First-principles data

Compound & Space group & System & Theory & Result \\
\hline
Co$_4$Ni$_3$ & I4/mmm & - & DFT (PBEsol) & crystallographic density D$_x$ 9.264 g cm⁻³; ⟨d$_{NN}$⟩ 2.390 Å; unit-cell parameter a 2.897 Å; c 17.59 Å; average distance from the Ni site to its 8 nearest neighbors 2.407 Å \\
C$_{10}$H$_8$I$_2$N$_2$Pt & C2/c & under an applied pressure of 1 GPa & DD-r²SCANH & computed min. direct gap 3.371 eV \\